Computed values

Crystal; Space group; System; Theory; Remark; Result
hydroxylated α-cristobalite SiO₂(101) with 4.9 single silanols per nm²; -; "reaction Hf-O-H* + TiCl4 → Hf-O-TiCl3* + HCl (next cycle's ligand exchange; following O-H* + HfCl4 → O-HfCl3* + HCl and then O-HfCl3* + H2O → O-HfCl2(OH)* + HCl and then O-HfCl2(OH)* + H2O → O-HfCl(OH)2* + HCl and then O-HfCl(OH)2* + H2O → O-Hf(OH)3* + HCl; the grafted Hf is bonded to one O and one OH of the surface), 1.63 nm² cell"; r2SCAN+rVV10; other bonds change too; "qB(reacting O, TS) -1.21 e; qB(reacting H, TS) 0.44 e; qB(reacting Ti, TS) 2.16 e; qB(reacting Cl, TS) -0.44 e"
the gas-phase addition WOCl4 + H2O → W(OH)2Cl4; -; -; ωB97X-D3(BJ); -; "ΔS_rxn at 298 K and 1 bar -144.3 J/(mol K); change in zero-point energy on reaction 6.8 kJ/mol"
clean (111) surface of copper in comparison with amorphous SiO₂ bearing 4.1 OH per square nanometer; -; "initial uptake of HfCl4 after the inhibitor 3-hexyne (100 Pa; a layer with a one-molecule gap in each cell wherever it stays), precursor at 10 Pa"; transition-state theory on rev-vdW-DF2//r2SCAN+rVV10 (no better than guessing on published processes); "this method missed its lab check on sticking probabilities; first steps on ideal surfaces, not a film's selectivity; one patch of a glass that a learned potential made; the limits are for a further step that takes 1 s or no time; the slab has a lower form; this approach missed its lab check on selectivity"; "lower bound on log10(r_uptake on Cu(111) / r_uptake on SiO₂) at 150 °C -8.7; lower bound on log10(r_uptake on Cu(111) / r_uptake on SiO₂) at 350 °C -10.1; upper limit of the common logarithm of the uptake rate on Cu(111) divided by that on SiO₂, 150 °C 0.1; upper limit of the common logarithm of the uptake rate on Cu(111) divided by that on SiO₂, 350 °C 0.9"
free-standing (110) slab of monoclinic (P21/c) Hf₀.₅Zr₀.₅O₂ with 8 cation layers; -; Hf and Zr in alternate planes, with 1 × (O replaced by NH) on each face per 38 Å² cell; r2SCAN+rVV10; "the same calculation in HSE06 missed its lab check; sensitive to the arrangement of H; the k-mesh can miss a band edge"; "depth of the bulk valence band maximum below the higher of the two surface vacuum levels 5.89 eV; bulk-referenced ionization potential on the side with the lower vacuum level 5.84 eV"
gas-phase reaction FeCp(SiH3)(CO)2 → Fe(SiH3)(CO)2 + Cp; -; -; a collision-limit estimate on ωB97M(2)//PBE0-D3(BJ); "not checked against measurements; far from the other functionals; a ground state's spin is unsure"; "log10 of the upper limit to the high-pressure-limit rate constant (s⁻¹) at 200 °C -40.5; log10 of the upper limit to the high-pressure-limit rate constant (s⁻¹) at 300 °C -29.8; log10 of the upper limit to the high-pressure-limit rate constant (s⁻¹) at 400 °C -22.2"
H/Si(111) (initially one H atop each surface Si) with 0.9 × 10¹⁴ cm⁻² of added HCl; -; recoil ejection of Cl from the surface, kick along the outward normal to the Cl atom, which has 1 Cl-Si bond to the surface and lies 0.15 Å below the highest atom, 1.15 nm² cell at 0 K, one trajectory after a recoil of 4.902 eV; r2SCAN molecular dynamics; -; "kinetic energy of Cl along the surface normal at t = 10.28 fs 3.95 eV; kinetic energy of Cl along the surface normal at t = 22.81 fs 2.65 eV; kinetic energy of Cl along the surface normal at t = 38.21 fs 1.63 eV; kinetic energy of Cl along the surface normal at t = 55.81 fs 1.01 eV; kinetic energy of Cl along the surface normal at t = 80.01 fs 0.71 eV"
tetragonal (P42/nmc) ZrO2 with Al on 6.25% of the cation sites, Ge on 3.12% of the cation sites and compensating vacancies on 1.56% of the O sites; -; stress-free, one quasi-random Zr29Al2GeO63 cell; LDA; not checked against measurements; "shortest axis of the pseudocubic unit cell 5.019 Å; median of the three pseudocubic lattice parameters 5.044 Å; maximum pseudocubic lattice parameter 5.082 Å"
F on O's site in amorphous In-Ga oxide (In:Ga = 3:1); -; at an O site originally bonded to In at 2.14 Å, In at 2.19 Å, In at 2.28 Å; HSE06; "a learned potential made the glass; not checked against measurements; one site in one model; in a larger cell the conduction band may take its electrons"; E_CBM - E(+/−) -1.69 eV
orthorhombic Al₆Re; Cmcm, #63; random substitution of rhenium by aluminum, 6.1 per 100 lattice sites, or 43% of the Re sites, atoms at rest, averaged over directions; LDA + Kubo-Greenwood on PBEsol geometries; "not checked against measurements; the perfect host distorts too"; "electrical resistivity in the T → 0 limit 80.8 micro-ohm cm; residual electrical resistivity normalized by defect concentration 13 μΩ cm per % of sites"
free-standing (001) slab of polar orthorhombic (Pca21) ZrO₂ with 6 cation layers; -; polar axis c, in-plane lattice relaxed, with areas as cut, with 1 × (OH⁻ added on the positive face and H⁺ added on the negative face) per 27 Å² cell; HSE06 on r2SCAN+rVV10 geometries; "not checked against measurements; rough, as the bare film leaves this phase"; energy of reaction of the pristine film with H₂O, per charge pair formed on its faces (negative if exothermic) 1.236 eV
wurtzite GaN with 41.7% Sc on the cation sublattice, the Sc atoms filling neighboring basal planes in turn; -; stress-free, Ga28Sc20N48 cell; PBEsol; not checked against measurements; electromechanical coupling coefficient k_t² 4.0 %
an isolated pair of neutral Na and Fe atoms; -; lowest electronic state found, relative to the separate atoms; scalar-relativistic ωB97M-V; not checked against measurements; "energy relative to the separated atoms at R = 1 Å 52.22 eV; energy relative to the separated atoms at R = 1.1 Å 33.01 eV; energy relative to the separated atoms at R = 1.2 Å 21.15 eV; energy relative to the separated atoms at R = 1.3 Å 14.02 eV; energy relative to the separated atoms at R = 1.4 Å 9.348 eV; energy relative to the separated atoms at R = 1.5 Å 6.208 eV"
t-HfO₂ (112) slab in vacuum (P42/nmc, 3 cation layers); -; indexed on a 3.6 × 3.6 × 5.2 Å cell, bare, held to its symmetry; one-shot HSE06 on r2SCAN+rVV10 orbitals and geometries; not checked against measurements; energy of the parent bulk crystal relative to the bulk monoclinic (P21/c) phase 155.5 meV per cation
non-crystalline SiOCN with 11 atom % H (represented by Si₄₀O₄₀N₁₈C₁₀H₁₄); -; one N2 molecule, at one cell's bottleneck, in a ring of 10 Si, 2 C, 2 N and 6 O atoms, centred 2.19 Å from the nearest atom of the undisturbed glass, closest contact N to H 2.31 Å; r2SCAN+rVV10; "not checked against measurements; the glass is a bond-switching model; for the intact gas, which may also react with the glass"; "permeation energy barrier ΔE_perm (top of the easiest pathway through the glass, with the free gas as zero) 0.80 eV; diffusion energy barrier ΔE_diff (top of the easiest pathway through the glass, with the lowest-energy site as zero) 1.10 eV; zero-point vibrational energy correction to the permeation barrier height 0.06 eV"
clean MgO(100) slab; -; top Mg atom (originally bonded to 5 O) carrying 2 Cl and 1 CO (the surface has 2 H on its O atoms), 1.41 nm² cell; r2SCAN+rVV10; a state may be metastable; "atomic charge of Mg from Bader analysis 1.73 e; sum of the Bader charges of the ligands -1.74 e; outward movement of the Mg atom 1.41 Å; bond length from the Mg atom to its nearest bonded surface atom 2.00 Å; number of remaining Mg–surface bonds 2"
zinc-blende SiGe; F-43m; Hg on Si's site, an ordered alloy, net spin 2 μB at charge 0 and 1 μB at charge -1; DD-r2SCAN; the spin is unsure; "E(0/−) - E_VBM 0.34 eV; E_CBM - E(0/−) 0.76 eV"
amorphous Si3N4; -; reaction Si-N + NH3 → Si-NH2 + H-N of one molecule with one Si-N bond, at one 1.74 Å bond picked as typical, with the attacked Si bonded to 4 N, and the leaving N to 3 Si at angles of 109° and 130° to the bond; PBE0-D3(BJ) on r2SCAN+rVV10 geometries; "a learned potential made the glass; the attacked bond doesn't fully break"; calculated zone-center band gap of the reacted supercell 4.94 eV
SiO₂ on Si₀.₇₅Ge₀.₂₅(110) with the in-plane lattice parameter of the Si₀.₇₅Ge₀.₂₅ fixed to that of Si; -; Si dangling bond (backed by three Si, a centre of the Pb family) near the interface, 1.0 Å into the Si0.75Ge0.25 from interface 1; HSE06; "one site in one model; one charge is only metastable; this method failed its lab check on Si and SiC"; "+1/0 trap level above the Si₀.₇₅Ge₀.₂₅ valence band edge -0.16 eV; CTL (+1/0) depth below the Si₀.₇₅Ge₀.₂₅ CBM 1.05 eV; E(+1/0) − EV, with EV of amorphous SiO₂ 3.66 eV; thermodynamic transition level (+1/0), energy below the conduction band minimum of amorphous SiO₂ 3.82 eV"
Mg-doped wurtzite ZnO with Mg on 33.3% of cation sites; -; (0001) film at +2% biaxial strain, one quasi-random Zn32Mg16O48 cell, lowest unconstrained path found for polarization reversal in 48 formula units; HSE06 on r2SCAN+rVV10 geometries; not checked against measurements; polarization switching barrier 47.9 meV per formula unit
gaseous ZnEt(iBu); -; name: ethyl(isobutyl)zinc; ωB97M-V without VV10//ωB97X-D3(BJ); -; electric dipole moment 0.42 D
layered Al-doped Pca2₁ HfO₂, Al on 6.25% of cation sites filling adjacent cation planes ⊥ b in turn, with compensating vacancies on 1.56% of O sites; -; stress-free, Hf30Al2O63 cell, uniform polarization reversal through the tetragonal structure; HSE06 on r2SCAN+rVV10 geometries; -; calculated electronic band gap (at the transition state) 5.64 eV
H₂O₂ molecule in water; -; "singlet, protonated at O ×2; ligand, in any protonation state: peroxide"; ωB97M-V/SMD//B3LYP-D4 with 12 explicit outer waters; -; mean sum of IAO partial charges on the outer water molecules 0.05 e
thermal-mode ALD Rh on Rh(211) (precursor: Rh(CH₂CHCH₂)₃, co-reactant: H₂); -; doses: 10 Pa for 2 s then 100 Pa for 10 s, with 5 s purges; a mean-field microkinetic model on r2SCAN+rVV10//rev-vdW-DF2 (worse than guessing on published processes); "this model missed its lab check; every site acts as a step edge in the model; the precursor already loosens a ligand as it lands; the model has no sink for the precursor's carbon, so any that stays limits growth; the slab's lower magnetic state isn't used"; minimum ALD-window substrate temperature (50–400 °C scanned) 50 °C
SiH₄ on Si-terminated TiSi(210) (b < c < a setting); -; -; rev-vdW-DF2; -; "d(Si_ads–Ti_surf), shortest 2.68 Å; shortest Si_ads–Si_surf distance 2.88 Å; d(H_ads–Ti_surf), shortest 1.85 Å; longest silicon-hydrogen bond length in the adsorbate 1.64 Å"
InGaZnO₄ in the amorphous state; -; "O atom (of a hydroxyl; neighbours In at 2.15 Å (which has 6 O), Zn at 2.25 Å (5 O), In at 2.31 Å (6 O); H at 0.975 Å; 0.97 Å from the defect) at interstitial H (charge -1; as a hydroxyl; nearest metals Ga at 2.7 Å, In at 2.8 Å, In at 2.8 Å, Zn at 2.9 Å and In at 2.9 Å)"; LAK ΔSCF on r2SCAN geometries; "a learned potential made the glass; it may ionize in a larger cell; metals trap two of the electrons, and in HSE06 such forms are almost never as stable as charge +1; without the cell's charged background, about 0.2 eV higher per unit of positive charge"; EB(O 1s) − ⟨EB(O 1s, defect-free film)⟩ 0.87 eV
polar orthorhombic (Pca21) Hf0.5Zr0.5O2 with Al on 6.25% of the cation sites, Ga on 6.25% of the cation sites and compensating vacancies on 3.12% of the O sites; -; stress-free, one quasi-random Hf14Zr14Al2Ga2O62 cell, lowest unconstrained path found for polarization reversal in 32 formula units; r2SCAN+rVV10; "not checked against measurements; the polar phase is strongly distorted"; polarization switching barrier 74.1 meV per formula unit
hydroxyl-covered hexagonal La₂O₃(0001) bearing 10.0 OH groups per square nanometer; -; "N atom (in C4H12HfN2; bonded to 2 C and Hf; one of 2 alike) of the adsorbed product of the step O-H* + O-Hf(NMe2)3* → (O)2Hf(NMe2)2* + HNMe2 (earlier: Hf(NMe2)4 binds at O-H and loses NMe2 as HNMe2), coverage 0.83 per nm²"; r2SCAN on r2SCAN+rVV10 geometries; "one of several forms of this termination; the surface is metastable, as it has a lower form; the product may have lower forms"; "Bader atomic charge q(N) in the electronic ground state -1.33 e; max–min spread in initial-state N 1s chemical shifts among like atoms 0.21 eV"
gas-phase dissociative ionization e⁻ + Mo(cod)(CO)3 → Mo(cod)(CO)2⁺ + CO + 2 e⁻; -; cod: 1,5-cyclooctadiene; ωB97M-V//ωB97X-D3(BJ); "not checked against measurements; far from the other functionals"; 0 K thermochemical limit for the reaction 8.01 eV
tetragonal (P42/nmc) phase of Hf₀.₅Zr₀.₅O₂ doped with Y on 12.5% of cation sites, with 3.12% of the O sites vacant for charge compensation; -; stress-free, one quasi-random Hf14Zr14Y4O62 cell; r2SCAN+rVV10; -; "mean BEC of Y 3.97 e; mean BEC of Hf 5.23 e; mean BEC of Zr 5.35 e; mean BEC of O -2.64 e"
NiSi(111) slab with one Sb atom substituted at the Ni site 0.5 Å below its Ni/Si-terminated surface; -; axes b < a < c; r2SCAN+rVV10 on rescaled rev-vdW-DF2 geometries; "the same calculation in rev-vdW-DF2 missed its lab check on pure metals; a host atom moved far off its site; metastable, as the impurity lies lower away from the site"; Sb-for-Ni substitutional energy with μ(Sb) = E(SbH₃, gas) − (3/2)E(H₂, gas) and μ(Ni) = E(FM bulk Ni) per atom -0.45 eV
cubic Cu; Fm-3m, #225; ledge along [1-12] on the (110)-oriented surface, unreconstructed, one layer high; LDA on rescaled PBEsol geometries; "not checked against measurements; not resolved from the numerical error"; step-step repulsion strength A (energy per length A/w² at step spacing w) 21 meV Å
gaseous Au(NH3)⁻; -; singlet, in loosely held pieces, anion of: amminegold; ωB97X-D3(BJ); -; Hirshfeld charge on Au -0.87 e